DFT results

H interstitial near the interface of SiO2 and Si0.75Ge0.25(001) strained to Si, Si0.75Ge0.25 side of interface 1 at 8.3 Å, 1 Ge + 1 Si bonded (q = +1) and 1 Si bonded (q = -1) by HSE06 (remark: one site in one model) → total spin magnetization in charge state -1 0.00 μB, shortest bond length of the H atom, to Si, charge state -1 1.657 angstrom, q_IAO(H), charge state -1 -0.22 e